DFT results

Task: estimate the PBEsol on r2SCAN geometries result for a single interstitial K atom in a-Al2SiO5 (Fermi level in the centre of the gap) (remark: not checked against measurements; a learned potential made the glass).
Answer: energetically favored charge state 1 e

Task: estimate the DD-PBE0 on r2SCAN geometries result for a single interstitial Sn atom in a-Si3N4 (Fermi level in the centre of the gap) (remark: not checked against measurements; a learned potential made the glass; no lower charge was tried; the guest binds to a flaw of the glass in some cells).
Answer: energetically favored charge state 0.00 e

Q: What does DFT (r2SCAN) give for a single interstitial Al atom in a-Ta3N5 (Fermi level in the centre of the gap) (remark: not checked against measurements; a learned potential made the glass)?
A: The energetically favored charge state is 3 e.

Q: What does DD-PBE0 on r2SCAN geometries give for an interstitial Mg impurity in hydrogenated silicon carbonitride dielectric (amorphous SiCN:H, [H] = 39 at.%) (Fermi level in the centre of the gap) (remark: not checked against measurements; the glass is a bond-switching model; no lower charge was tried)?
A: The energetically favored charge state is 0.00 e.

Task: estimate the PBEsol on r2SCAN geometries result for a single interstitial Al atom in a-ZrO2 (Fermi level in the centre of the gap) (remark: not checked against measurements; a learned potential made the glass).
Answer: energetically favored charge state 3 e

Q: What does DD-PBE0 on r2SCAN geometries give for a single Ge atom inserted into an amorphous SiN:H network with 20 at.% H (Fermi level in the centre of the gap) (remark: not checked against measurements; the glass is a bond-switching model; no lower charge was tried; the guest binds to a flaw of the glass in some cells)?
A: The energetically favored charge state is 0.00 e.

Q: What does r2SCAN+rVV10 on r2SCAN geometries give for an extra Li atom in amorphous SiOₓ with x = 1.75 (Fermi level at mid-gap) (remark: not checked against measurements; the glass is a bond-switching model)?
A: The energetically favored charge state is 1 e.

Q: What does PBEsol on r2SCAN geometries give for an extra lithium atom in a bond-switched, ordinary-density glassy SiO2 model (Fermi level in the centre of the gap) (remark: not checked against measurements; the glass is a bond-switching model)?
A: The energetically favored charge state is 1 e.